First-principles data

Cs₂MgCdP₂ (space group P4̄m2, no. 115), Ag-for-Cd substitution, on 1 of 8 sublattice sites | PET-OMat-S (machine-learned potential) | substitution energy E_sub: 0.75 eV
Sn₃Ge₃Si₂ (space group Pm, no. 6), Sb-for-Sn substitution (next to 3 Ge and 1 Sn), on 1 of 12 sublattice sites | LDA (remark: doubtful: it includes the strain energy of another functional's geometry) | substitution energy E_sub: 0.48 eV
TiMo₅IrAg (space group Pmm2, no. 25), Mg-for-Ag substitution, on 1 of 4 sublattice sites | GGA-PBEsol | substitution energy E_sub: -0.26 eV
NbIr (space group P4/mmm, no. 123), Ca-for-Nb substitution, on 1 of 16 sublattice sites | rMS-RPBEl (remark: doubtful: it includes the strain energy of another functional's geometry) | substitution energy E_sub: 2.63 eV
TaMoSe2Te2 (space group P3m1), Sb substituting for Te (site 1 of 4), 1 in 12 | rVV10 | substitution energy E_sub: 1.06 eV
hexagonal Ni₃In, Sb-for-In substitution, on 1 of 6 sublattice sites | OFR2 (remark: doubtful: it includes the strain energy of another functional's geometry) | substitution energy E_sub: -0.37 eV
UCu4Al8 (space group I4/mmm), Mn substituting for Cu, 1 in 8 | GGA-PBEsol (remark: doubtful) | substitution energy E_sub: -0.34 eV
Sr₃Sc₂Cu₂O₅Se₂ (space group I4/mmm, no. 139), Sb-for-Se substitution, on 1 of 4 sublattice sites | r²SCAN+SOC (remark: doubtful: it includes the strain energy of another functional's geometry) | substitution energy E_sub: 1.93 eV
PdTaF₆, O-for-F substitution (site 1 of 2) in a sheet, on 1 of 24 sublattice sites | SevenNet-l3i5 (machine-learned potential) | substitution energy E_sub: 0.90 eV
V₃B₂ (space group P4/mbm, no. 127), In-for-vanadium substitution (6-fold site), on 1 of 18 sublattice sites | r²SCAN+SOC | substitution energy E_sub: 5.06 eV
roquesite (copper indium disulfide), Cr-for-In substitution, on 1 of 8 sublattice sites | r²SCAN | substitution energy E_sub: 0.33 eV
CoPtZn2 (space group Fm-3m), Cu substituting for Zn, 1 in 16 | vdW-DF2 (remark: doubtful: it includes the strain energy of another functional's geometry) | substitution energy E_sub: 0.52 eV
InGaPAs (space group P-4m2), Ge substituting for P (next to 4 In), 1 in 8 | GGA-PBEsol | substitution energy E_sub: 1.20 eV
V₆RhSi (space group Pm3̄, no. 200), Sn-for-Si substitution, on 1 of 4 sublattice sites | rev-vdW-DF2 (remark: doubtful: it includes the strain energy of another functional's geometry) | substitution energy E_sub: 2.07 eV
Bi3InS6 (space group Cm), P substituting for S (site 3 of 6), 1 in 18 | PET-MAD-S 1.6+D3(BJ) (machine-learned potential) | substitution energy E_sub: 1.71 eV
KNaTa₂O₆ (space group Fm3̄m, no. 225), Ba-for-K substitution, on 1 of 4 sublattice sites | AM05 (remark: doubtful: it includes the strain energy of another functional's geometry) | substitution energy E_sub: -2.04 eV
AgInZrTe₃ (space group P1̄, no. 2), As-for-Te substitution (3-fold site), on 1 of 18 sublattice sites | LDA (remark: doubtful: it includes the strain energy of another functional's geometry) | substitution energy E_sub: 0.48 eV
titanium disulphide (TiS₂) (space group I4₁/amd, no. 141), Pd-for-Ti substitution, on 1 of 8 sublattice sites | LDA (remark: doubtful: it includes the strain energy of another functional's geometry) | substitution energy E_sub: 3.81 eV
silver orthosilicate (Ag₄SiO₄) (space group P4₂/n, no. 86), Sb-for-Si substitution, on 1 of 4 sublattice sites | vdW-DF-cx (remark: doubtful: it includes the strain energy of another functional's geometry) | substitution energy E_sub: 5.58 eV
InGa₆As₇ (space group R3, no. 146), Sb-for-As substitution (site 2 of 3), on 1 of 14 sublattice sites | MACE-MPA-0 (machine-learned potential) | substitution energy E_sub: 0.58 eV
RuPtNi₂Al₄ (space group P4/mmm, no. 123), Ag-for-Pt substitution, on 1 of 4 sublattice sites | r²SCAN+SOC (remark: doubtful: it includes the strain energy of another functional's geometry) | substitution energy E_sub: 2.50 eV
yttrium monoaluminate perovskite, As-for-Al substitution, on 1 of 8 sublattice sites | HSE | substitution energy E_sub: 7.78 eV
TiTaN (space group P3m1, no. 156), O-for-N substitution, on 1 of 9 sublattice sites | r²SCAN | substitution energy E_sub: -0.88 eV
YAsO (space group Cm, no. 8), S-for-O substitution, on 1 of 10 sublattice sites | r²SCAN (remark: doubtful: it includes the strain energy of another functional's geometry) | substitution energy E_sub: 4.61 eV
copper germanium telluride (Cu₂GeTe₃) (space group Cc, no. 9), Bi-for-Ge substitution, on 1 of 6 sublattice sites | r²SCAN | substitution energy E_sub: 0.43 eV
Ba₂GeSe₄ (space group P2₁/m, no. 11), Pb-for-Ge substitution, on 1 of 4 sublattice sites | GGA-PBEsol | substitution energy E_sub: 1.26 eV
La2Ni2GeAs (space group P-6m2), Al substituting for Ge, 1 in 4 | r²SCAN | substitution energy E_sub: 1.30 eV
MgCdZn₂S₄ (space group I4̄2m, no. 121), Hg-for-Zn substitution, on 1 of 8 sublattice sites | r²SCAN | substitution energy E_sub: 1.55 eV
In2GaAs2Sb (space group Pmm2), Si substituting for Ga (next to 4 As), 1 in 4 | r²SCAN+SOC (remark: doubtful: it includes the strain energy of another functional's geometry) | substitution energy E_sub: 1.39 eV
Sn₂Ge₃S₂Se₃ (space group Cm, no. 8), Pb-for-Ge substitution (site 1 of 3), on 1 of 9 sublattice sites | r²SCAN (remark: doubtful: the cells may differ in a second way, such as a distortion that only some of them made, so their differences needn't come from the stated change) | substitution energy E_sub: -1.14 eV
Hf4Co7Ge6 (space group Im-3m), In substituting for Hf, 1 in 8 | optB88-vdW (remark: doubtful: it includes the strain energy of another functional's geometry) | substitution energy E_sub: 2.58 eV
TiIrZn₂ (space group F4̄3m, no. 216), Nb-for-Ti substitution, on 1 of 8 sublattice sites | r²SCAN+SOC | substitution energy E_sub: 0.56 eV